Calculated properties

## (10-10)-oriented Al3 Nb2 Ni1 surface [No. 194], thickness t = 8.9 Å
DFT-HSE06 results
theoretical band gap E$_{g}$: 0.00 eV

## (010)-oriented Ga1 O2 Tl1 surface [No. 46], thickness t = 4.0 Å
HISS results
theoretical band gap E$_{g}$: 3.64 eV

## CaSc4Ni5 [P4/mmm]
DFT-r2SCAN results
theoretical band gap E$_{g}$: 0.00 eV

## (001)-oriented Ca2 Cd1 O3 surface [No. 71], thickness t = 20.0 Å
HISS results
theoretical band gap E$_{g}$: 3.22 eV

## Hf3 S1 Se9 Zr2 [No. 8], sheet, 1L nanosheet
HSE06+D3 results
theoretical band gap E$_{g}$: 1.30 eV

## (11-20)-oriented Lu1 Na1 Se2 surface [No. 166], thickness t = 10.0 Å
HSE12 results
theoretical band gap E$_{g}$: 2.91 eV

## Ir2Si [Pnma], (100) surface, 5.3 Å film
DFT-r2SCAN results
theoretical band gap E$_{g}$: 0.00 eV

## (100)-oriented Cd1 Pb3 S4 surface [No. 44], thickness t = 10.1 Å
HSE12+SOC results
theoretical band gap E$_{g}$: 1.48 eV

## (110)-oriented ordered Mg$_{0.5}$Zn$_{0.5}$Sc surface [No. 99], thickness t = 6.6 Å
DFT-HSE06 results
theoretical band gap E$_{g}$: 0.00 eV

## (110)-oriented Co3 Ni2 Pt1 surface [No. 12], thickness t = 9.7 Å
DFT-HSE06 results
theoretical band gap E$_{g}$: 0.00 eV

## (110)-oriented C2 W1 Y1 surface [No. 62], thickness t = 7.2 Å
WC results
theoretical band gap E$_{g}$: 0.00 eV

## Bi1 Cu1 F2 S1 [No. 63]
HSEsol results
theoretical band gap E$_{g}$: 3.05 eV

## (100)-oriented Al2 Nb3 surface [No. 127], thickness t = 7.0 Å
DFT-PBEsol results
theoretical band gap E$_{g}$: 0.00 eV

## (110)-oriented Fe1 Ga1 Mn1 V1 surface [No. 216], thickness t = 8.0 Å
r²SCAN+rVV10 results
remark: doubtful
theoretical band gap E$_{g}$: 0.00 eV

## (11-20)-oriented Se1 Zn1 surface [No. 160], thickness t = 4.0 Å
DFT-HSE06 results
theoretical band gap E$_{g}$: 3.72 eV
observed: bulk Se1 Zn1 (F-43m): band gap = 2.58 eV (298 K, direct)

## Ag3 Al7, (110) film, approx. thickness: 12 Å, orientation: {551} (parent cubic basis), substitution: In for outermost Al
DFT-r2SCAN results
theoretical band gap E$_{g}$: 0.00 eV

## Cu1 Ga1 Sn1 [No. 166]
DFT-HSE06 results
theoretical band gap E$_{g}$: 0.00 eV

## PdTeSe [P21/m], (010) surface, 5.9 Å film
HSE12s results
theoretical band gap E$_{g}$: 0.00 eV

## (100)-oriented Ag1 Si2 Sr1 Zn1 surface [No. 119], thickness t = 4.3 Å
DFT-r2SCAN results
theoretical band gap E$_{g}$: 0.00 eV

## SrCuMnSe3 [P21/m], (010) surface, 7.8 Å film
HISS results
theoretical band gap E$_{g}$: 0.00 eV

## (010)-oriented Se2 Te1 Y2 surface [No. 71], thickness t = 8.4 Å
WC results
theoretical band gap E$_{g}$: 1.57 eV

## CsK2Au2 [Cmc21], (100) surface, 10.3 Å film
DFT-PBEsol results
theoretical band gap E$_{g}$: 0.00 eV

## NiHfAs2 [Pnma], (001) surface, 19.4 Å film
optB88-vdW results
theoretical band gap E$_{g}$: 0.00 eV

## Si1 Y3, (010) film, ~14 Å thick
DFT-HSE06 results
theoretical band gap E$_{g}$: 0.00 eV